Task: estimate the DFT (r2SCAN) result for a Ga atom (bonded to 4 O; to 5 O without the defect; 2.38 Å from the defect) at an O vacancy holding one H (charge -1; as H on metal; the missing O was bonded to 3 Ga; nearest metals Ga at 1.9 Å, Ga at 2.4 Å, Ga at 2.5 Å, Ga at 2.7 Å and Zn at 3.4 Å) in amorphous InGaZnO4 (cooled at 3 K/ps) (remark: not checked against measurements; a learned potential made the glass; it may ionize in a larger cell; metals trap two of the electrons, and in HSE06 such forms are almost never as stable as charge +1; without the cell's charged background, about 0.2 eV higher per unit of positive charge; with the core hole its sign may differ).
Answer: Ga 1s XPS binding energy shift (initial-state approximation) referenced to the mean of all Ga sites in the defect-free film 0.32 eV and ΔEB(Ga 1s, initial state) with respect to the same site in the defect-free cell 0.24 eV